Simulation summary

| Crystal | System | Functional | Remark | Gibbs free energy of activation ΔG‡ at 25 °C for the greatest climb from the reactants or any previously reached minimum [kJ/mol] | log10 of the per-bond transition state theory rate in s⁻¹ at 25 °C with 1 M preformed etchant complex |
|---|---|---|---|---|---|
| reaction of F⁻ and NH₄⁺ with Ge(OH)₃-GeH₃ in water breaking the Ge-Ge bond (cluster model of Ge) | reactants plus 3 explicit H2O, preformed etchant complex conc. 1 M, associative mechanism | PBE0-D3(BJ)/SMD//B3LYP-D4 | this method missed its lab check; ωB97M-V's barriers for Ge and SiGe are far above those from measured etch rates | 127.4 | -9.5 |